First-principles data

near-interface regular Zn–O bond, a-HfO2 on a-InGaZn4O7, 1.9 Å into the amorphous InGaZn4O7 from interface 2, total charge 0, reaction: Zn-O + H2O → Zn-OH + H-O by HISS (remark: one path at one site in one model; not checked against measurements) → energy of the initial state relative to the neutral site alone and H2O in the gas -0.38 eV, energy of the transition state relative to the neutral site alone and H2O in the gas 0.45 eV, energy of the final state relative to the neutral site alone and H2O in the gas 0.08 eV
monoclinic (P21/c) ZrO2 with Si on 3.12% of the cation sites, stress-free, one quasi-random Zr31SiO64 cell by HSE06 (remark: not checked against measurements) → shortest edge of the pseudocubic cell 5.139 Å, middle edge of the pseudocubic cell 5.166 Å, longest edge of the pseudocubic cell 5.344 Å
Rh (space group Fm-3m), Cr on Rh's site at the 1/2⟨110⟩ edge dislocation, Burgers vector 1/2⟨110⟩, line along ⟨112⟩, glide plane (111), one defect per 9.3 Å of line by PBEsol → distance from Cr to its nearest atom (in the bulk) 2.63 Å, Löwdin charge of Cr (in the bulk) 0.39 e, Hirshfeld moment of Cr (in the bulk) 0.74 μB
N_Mo defect 1.1 Å beneath the Si-terminated surface of tetragonal MoSi2(112), N does not stay on-site when relaxed by rev-vdW-DF2 (remark: this method missed its lab check on pure metals) → substitution energy (N taken from gaseous NH3 minus 3/2 H2, Mo returned to solid Mo) 2.83 eV, segregation energy (from the like site 5.0 Å deep, negative if this site is favored) -1.95 eV
parallel bilayer of boron phosphide on WS2 sliding from AbA Bc to AbA Ca stacking, stacking written from the bottom layer up, anion sites capitalized, lattice mismatch fully accommodated by strain by LDA (remark: not checked against measurements; only one of the two stackings is stable, so it can't switch) → change in the electrostatic potential step (vacuum above minus below) -22.4 mV, switchable 2D polarization (half the magnitude of the change in the vertical dipole per area) 0.099 pC/m
*AlHCl → *AlCl + *H on RuAl(100) (Al-terminated) by rev-vdW-DF2 → Al-H distance in the transition state (breaking bond) 3.44 Å, magnitude of the transition state's imaginary frequency (rigid slab) 64 cm-1, net Bader charge on the adsorbate in the transition state -1.24 e, zero-point correction to the forward barrier -0.05 eV
adsorbate-free β-Ga2O3(010), Hf atom (in Cl3Hf; bonded to 3 Cl, and to 2 O of the surface) of the adsorbed product of the step HfCl4 → HfCl3* + Cl*, adsorption density 0.73 nm⁻² by HSE06 ΔSCF on r2SCAN+rVV10 geometries (remark: its lab check passed, but had no case like this; the surface is metastable, as it has a lower form; its calibration, in a metal, may not carry over; the product may have lower forms; less sure for a transition metal in a compound) → core-level Hf 4f7/2 binding energy (from the vacuum level of the adsorbate-free surface, calibrated to one measured line) 23.01 eV
Al (space group Fm-3m, no. 225), freestanding [110]-oriented nanowire, 1.47 nm in diameter,, 30 atoms/cell by r²SCAN → share of the bulk's bonds lost in the ideal cut (bonds of up to 3.38 Å) 17 %, share of undercoordinated atoms in the ideal cut 53 %
MoS2 monolayer, one impact of a neutral 25 eV Ar atom, incident along the normal, aimed at a point 0.1 Å from the highest Mo atom, on a line that passes 1.77 Å from S at the top and 1.80 Å from S at the top, slab at 0 K, depths below the host's highest atom, negative above it by r2SCAN molecular dynamics (remark: one trajectory, not a mean) → depth of the projectile (at 48.4 fs) -0.27 Å, depth of the projectile (at 66.3 fs) -0.92 Å, depth of the projectile (at 81.7 fs) -1.57 Å, depth of the projectile (at 96.1 fs) -2.22 Å, depth of the projectile (at 110 fs) -2.87 Å, depth of the projectile (at 123.7 fs) -3.52 Å
bare (110) face of InP, C atom (bonded to 2 O and C) of intact adsorbed acetic acid, adsorption density 0.68 nm⁻² by HSE06 ΔSCF on r2SCAN+rVV10 geometries (remark: its lab check passed, but had no case like this; less sure, as electrons probably drifted into a level that the hole pulls down) → core-level C 1s binding energy (from the vacuum level of the adsorbate-free surface, calibrated to one measured line) 294.08 eV
InCl3 on fluorinated α-Al2O3(0001), bridging F density 15.3 × 10¹⁴ cm⁻², molecular adsorption, coverage 0.73 nm⁻² by r2SCAN+rVV10 → deformation energy of the surface 0.03 eV, deformation energy of the adsorbate 0.03 eV, interaction energy of the deformed adsorbate and surface -0.55 eV, nonlocal dispersion term of the adsorption energy -0.31 eV, zero-point energy change on adsorption 0.01 eV, highest harmonic wavenumber of the adsorbate 384 cm-1
non-crystalline In-Ga oxide of metal composition In:Ga = 1:1, Ga atom (neighbours O at 1.79, 1.84 and 1.85 Å; H at 1.60 Å; nearest metal Ga at 2.98 Å; 1.6 Å from the defect) at an O vacancy holding one H (charge +1; as H on metal; the missing O was bonded to 2 In and 1 Ga; nearest metals Ga at 1.7 Å, In at 2.1 Å, In at 2.8 Å, Ga at 3.1 Å and Ga at 3.2 Å) by HSE06 on r2SCAN geometries (remark: such values missed their lab check; a learned potential made the glass) → quadrupole coupling C_Q of ⁷¹Ga 7.4 MHz, field-gradient asymmetry η 0.51